Computed values

When SiH<sub>3</sub>SiHSiH<sub>2</sub> on Co/Si-terminated CoSi<sub>2</sub>(110) is calculated with rev-vdW-DF2 (remark: this method missed its lab check; some starts fell apart, so it may be short-lived), the formation energy with SiH<sub>4</sub>(g) and H<sub>2</sub>(g) as reference states is -1.72 eV. We ran rev-vdW-DF2 on cyclo[CH2CH2CH2CH2CH] adsorbed on Al-terminated NiAl(100) (remark: this method missed its lab check) and found that its formation energy with CH<sub>4</sub>(g) and H<sub>2</sub>(g) as reference states is 2.96 eV. When AlH adsorbed on Al/Cu-terminated η2-CuAl(001) (axes b < c < a) is calculated with optB88-vdW//rev-vdW-DF2 (remark: the same calculation in rev-vdW-DF2 missed its lab check), the E<sub>form</sub> (ref. Al(s), H<sub>2</sub>(g)) is -0.37 eV. We ran RPBE//rev-vdW-DF2 on NiCp adsorbed on Al-terminated Ni2Al3(10-11) (remark: the same calculation in rev-vdW-DF2 missed its lab check) and found that its formation energy (reference species: Ni(s), CH<sub>4</sub>(g), H<sub>2</sub>(g)) is 4.66 eV.